According to r2SCAN+rVV10//rev-vdW-DF2, Ru(C6H6)(tmm) adsorbed on Ru(0001) precovered with 3.1 tmm per nm² (1.59 nm² cell, tmm: trimethylenemethane) (remark: the same calculation in rev-vdW-DF2 missed its lab check on clean surfaces; it binds differently on the clean surface) has an adsorption energy penalty vs. the clean surface (positive = weaker binding) of 1.45 eV.